r²SCAN predicts that Co2SiGe2 in P-3m1 (on the lattice of Co2GaGe2) has a min. optical phonon freq. at Γ (imag. as negative) of 102.1 cm⁻¹. HSE06 gives In3Al2NAs4 in R3m a volume per atom of 23.4 A^3/atom. LDA gives orthorhombic Au2AgZn intermetallic in Cmmm, #65 a calculated energy band gap of 0.00 eV. optB88-vdW gives rhombohedral ScNaSe2 (scandium sodium selenide) in R3m, #160 (remark: doubtful: it includes the strain energy of another functional's geometry) an E_f of -1.67 eV atom⁻¹. HSE06+BSE gives rhombohedral Mg2ScTaO6 (magnesium scandium tantalum oxide) in R3, #146 a binding energy E_bind of the lowest momentum-direct exciton of 1.070 eV, an E_opt (first bright exciton) of 5.163 eV and a refractive index at λ = 589 nm from the Bethe–Salpeter equation of 2.120. HISS gives monoclinic ordered CaCu2Te1.5Se0.5 in Cm, #8 a calculated energy band gap of 2.02 eV. rev-vdW-DF2 predicts that α-MoTe2 (uniaxially strained by +0.5% along [11-20]) has a min. optical phonon freq. at Γ (imag. as negative) of 24.56 cm⁻¹. PET-OMAD-S (machine-learned potential) predicts that rhombohedral Pb3CdSe2Te2 in R-3m, #166 has an incompressibility of 49 GPa.